We ran HSE06@PBE on In2HgAs2Br2 (C2) and found that its calculated lowest direct band-gap energy E_dir is 1.968 eV.